First-principles data

With DFT-r2SCAN, we obtain for ZrSi2 on Si(110), with W segregated at the interface an interfacial energy γ of 1.26 J/m². Calculations on Ni2Si on Si(111), with segregated B with DFT-r2SCAN yield an interfacial energy γ of 0.68 J/m². Calculations on Ta2Ni on AlN(10-10) with DFT-r2SCAN yield an interfacial energy γ of 2.22 J/m². Calculations on ZrCr2 on BP(001) with DFT-r2SCAN yield an interfacial energy γ of 0.42 J/m². Calculations on Yb3Si5 on CdZnTe2(001) with DFT-r2SCAN yield an interfacial energy γ of -0.19 J/m². Calculations on Ta2Co on AlN(10-10) with DFT-r2SCAN yield an interfacial energy γ of 2.51 J/m². Calculations on WIr3 on AlAs(001) with DFT-r2SCAN yield an interfacial energy γ of 0.90 J/m². With DFT-r2SCAN, we obtain for TaNi2Ga on diamond(110) an interfacial energy γ of 3.63 J/m².